According to DFT (PBE), SiSn in R-3m (+1% biaxial strain in the (11-20) plane) has a lowest optical phonon frequency at Γ (imaginary shown as negative) of 54.31 cm⁻¹.
At the DFT (PBE) level, GeSi$_2$N$_4$ in Imma (-2.4% (001) biaxial strain, out-of-plane dimension fixed) shows a calculated band-gap energy of 2.02 eV.
At the DFT (PBE) level, AuSn$_2$ intermetallic in Fm$\bar{3}$m (remark: doubtful) shows an average Fermi velocity of 9.207 10⁵ m/s.
At the MACE-MPA-0 (machine-learned potential) level, indium gallium aluminum nitride (InGa$_3$Al$_2$N$_6$) in P$\bar{4}$m2 ((001)-plane biaxial strain: -1.5%) shows a total energy per atom referenced to zero strain of 3.604 meV atom⁻¹ and an average in-plane stress (tensile positive) of -3.265 GPa.
According to MACE-MPA-0 (machine-learned potential), niobium tantalum oxide (NbTa$_3$O$_8$) in P4/mmm has a VRH shear modulus G of 62.09 GPa, a Young's modulus E in the Hill approximation of 174.3 GPa, an elastic stiffness coefficient c$_{11}$ of 382.9 GPa, an elastic stiffness coefficient c$_{12}$ of 324.2 GPa, an elastic stiffness coefficient c$_{13}$ of 202.2 GPa and an elastic stiffness coefficient c$_{33}$ of 489.7 GPa.
At the rev-vdW-DF2 level, Sn3GeO8 in P2/m (remark: doubtful: it includes the strain energy of another functional's geometry) shows a heat of formation of -1.83 eV atom⁻¹.
At the MACE-MPA-0 (machine-learned potential) level, AuInSn intermetallic in Cm shows a lowest optical phonon frequency at Γ (imaginary shown as negative) of 40.39 cm⁻¹.
At the DFT-LDA level, La2BiAlO6 in C2/m shows an effective mass of electrons of 1.16 m_0.